{"compound": "Mg4LaIr2", "space_group": "P42/mnm", "method": "DFT-PBEsol", "V/N [Å3/atom]": 20.1}
{"compound": "LaPtPdIn", "system": "(10-10) film, about 8 Å thick, with Y for the outermost La", "method": "DFT-r2SCAN", "mean density of states in a window of roughly ±0.2 eV centred on E_F [states/eV per atom]": 0.553}
{"compound": "Ba3Lu4O9", "space_group": "R32", "method": "DFT-HSE06", "ΔE_f [eV/atom]": -3.33}
{"compound": "Pd3Ni5Ge4", "space_group": "Pm", "system": "neutral vacancy on the Ni sublattice (next to 5 Ge, 4 Ni and 4 Pd), 24-atom supercell, elemental reference states", "method": "DFT-HSE06", "remark": "doubtful: it includes the strain energy of another functional's geometry", "defect formation enthalpy ΔH_f [eV]": 0.73}
{"compound": "In2GaPAs2", "space_group": "Pm", "method": "GW (G0W0@r²SCAN)", "computed widest band gap in the vicinity of the Fermi level [eV]": 0.613, "computed ε(lowest unoccupied) − ε(highest occupied) [eV]": 0.613}
{"compound": "SnAs", "space_group": "P63/mmc", "system": "(10-10) surface, 6.9 Å film", "method": "DFT-HSE06", "remark": "doubtful", "mean density of states in a window of roughly ±0.2 eV centred on E_F [states/eV per atom]": 0.338}
{"compound": "CsScHgF6", "space_group": "P312", "system": "neutral Kr interstitial, 27-atom cell, from the pure elements", "method": "DFT-r2SCAN", "defect formation enthalpy ΔH_f [eV]": 0.70}
{"compound": "Ag7In2Ga2Sn", "space_group": "Cmmm", "method": "HSE12s", "mean density of states in a window of roughly ±0.4 eV centred on E_F [states/eV per atom]": 0.279}
{"compound": "Ti2FeIr2CuAl2", "space_group": "P-4m2", "system": "Au atom occupying a Cu lattice site, substituted fraction x = 1/4", "method": "r²SCAN+rVV10", "mean density of states in a window of roughly ±0.4 eV centred on E_F [states/eV per atom]": 0.459, "spin polarization near the Fermi level [%]": 23.69, "cell spin magnetic moment [μB]": 3.406, "largest single-site spin moment (m_max) [μB]": 1.581}
{"compound": "Ti5CuAl4", "space_group": "P4/mmm", "system": "(101) surface, 11.1 Å film", "method": "DFT-HSE06", "mean density of states in a window of roughly ±0.2 eV centred on E_F [states/eV per atom]": 0.544}
{"compound": "ZrRhAl5", "space_group": "P4/mmm", "system": "neutral Rh antisite on the Zr site, 28-atom supercell, elemental reference states", "method": "DFT-r2SCAN", "defect formation enthalpy ΔH_f [eV]": 1.13}
{"compound": "24R-SiC", "space_group": "R3m", "system": "Pd substituting for Si (site 6 of 8), 3.12% Pd", "method": "DFT-HSE06", "remark": "doubtful: the step to a band edge, which was taken from another method's bands, may not hold here", "computed ε(lowest unoccupied) − ε(highest occupied) [eV]": 0.440}
{"compound": "Sb2AsS2", "space_group": "C2/m", "system": "Rh atom occupying a Sb lattice site (3-fold site), substituted fraction x = 1/12", "method": "vdW-DF2", "computed widest band gap in the vicinity of the Fermi level [eV]": 0.519, "computed ε(lowest unoccupied) − ε(highest occupied) [eV]": 0.519}
{"compound": "ordered W0.625Mo0.375", "space_group": "Pmm2", "system": "neutral W antisite on the Mo site (next to 4 Mo and 4 W), periodic cell with 32 atoms", "method": "DFT-HSE06", "mean density of states in a window of roughly ±0.4 eV centred on E_F [states/eV per atom]": 0.367}
{"compound": "θ-CuGa2", "space_group": "P4/mmm", "system": "(001) surface, 5.8 Å film", "method": "DFT (LDA)", "computed band gap E_g [eV]": 0.00}
{"compound": "La2MoO6", "space_group": "I41/acd", "system": "Cu atom occupying a Mo lattice site, substituted fraction x = 1/4", "method": "BEEF-vdW", "cell spin magnetic moment [μB]": 4.999, "largest single-site spin moment (m_max) [μB]": 0.957}
{"compound": "Na3Sr3La3O2F16", "space_group": "P1", "system": "far configuration", "method": "r²SCAN+D4", "remark": "doubtful: the reference from which the result counts may be unsound", "pair interaction energy (negative = attractive) [eV]": -0.034}
{"compound": "VPt4", "space_group": "I4/m", "system": "(100) surface, 9.2 Å film", "method": "DFT-HSE06", "work function φ [eV]": 5.06}
{"compound": "Zr3Se2Te4", "space_group": "P-3m1", "system": "neutral Zr vacancy (next to 6 Se), 36-atom cell", "method": "rVV10", "mean density of states in a window of roughly ±0.4 eV centred on E_F [states/eV per atom]": 0.468}
{"compound": "CeSI", "space_group": "Pbca", "system": "(001) surface, 3.7 Å film", "method": "optPBE-vdW", "net magnetization [Bohr magnetons per atom]": 0.33}
{"compound": "Pt2CuGa", "space_group": "I4/mmm", "system": "neutral Pt vacancy, 32-atom cell, from the pure elements", "method": "DFT (LDA)", "remark": "doubtful: it includes the strain energy of another functional's geometry", "defect formation enthalpy ΔH_f [eV]": 1.94}
{"compound": "Sn3Ge2Si7", "space_group": "Cm", "system": "neutral vacancy on the Sn sublattice (next to 1 Ge, 1 Si and 2 Sn), 36-atom supercell, elemental reference states", "method": "TM", "remark": "doubtful: it includes the strain energy of another functional's geometry", "defect formation enthalpy ΔH_f [eV]": 1.07}
{"compound": "SrRuGe3", "space_group": "I4mm", "system": "Os atom occupying a Ru lattice site, substituted fraction x = 1/5", "method": "DFT-r2SCAN", "a-axis lattice constant [Å]": 4.479, "lattice constant c [Å]": 10.13, "average distance from the dopant site to its 5 nearest neighbors [Å]": 2.449, "relative change in mean atomic volume [%]": 0.246}
{"compound": "(010) Cd5ZnO6 surface", "space_group": "C2/m", "system": "14.7 Å thin film", "method": "DFT-PBEsol", "E_surf [J/m²]": 1.24}
{"compound": "MoIr", "system": "(110) film, about 10 Å thick ({100} on the underlying cubic axes)", "method": "vdW-DF", "work function φ [eV]": 4.32}
{"compound": "CoSi4", "space_group": "I4/mmm", "system": "Zn atom occupying a Co lattice site, substituted fraction x = 1/5", "method": "DFT-r2SCAN", "a-axis lattice constant [Å]": 3.740, "lattice constant c [Å]": 10.30, "average distance from the dopant site to its 8 nearest neighbors [Å]": 2.418, "relative change in mean atomic volume [%]": 3.434}
{"compound": "L12 Ni3In", "system": "Be atom occupying a Ni lattice site, substituted fraction x = 1/24", "method": "DFT-r2SCAN", "substitution energy E_sub [eV]": 0.01}
{"compound": "Ti3Mn8Al", "space_group": "P3m1", "system": "Hf substituting for Ti (next to 3 Al, 12 Mn and 1 Ti), 1 in 9", "method": "DFT-r2SCAN", "substitution energy E_sub [eV]": 0.21}
{"compound": "Mn3FeS6", "space_group": "R-3", "system": "Ti atom occupying a Mn lattice site (site 1 of 2), substituted fraction x = 1/9", "method": "DFT-r2SCAN", "a-axis lattice constant [Å]": 6.064, "lattice constant c [Å]": 16.75, "average distance from the dopant site to its 6 nearest neighbors [Å]": 2.433, "relative change in mean atomic volume [%]": 0.327}
{"compound": "TiSn2PtSe8", "space_group": "P1", "method": "r²SCAN+rVV10", "mean density of states in a window of roughly ±0.4 eV centred on E_F [states/eV per atom]": 0.233}
{"compound": "CaCrF5", "space_group": "C2/m", "system": "Mn atom occupying a Cr lattice site (site 1 of 2), substituted fraction x = 1/4", "method": "DFT-PBEsol", "remark": "doubtful: two programs disagree under PBEsol", "substitution energy E_sub [eV]": 1.11}
{"compound": "Ca5Sn3H", "space_group": "Fmmm", "system": "neutral vacancy on the H sublattice, 36-atom supercell, elemental reference states", "method": "DFT-r2SCAN", "defect formation enthalpy ΔH_f [eV]": 0.87}